{"compound": "ZrSi2C3", "space_group": "Imm2", "method": "r²SCAN", "E_f [eV atom⁻¹]": -0.18}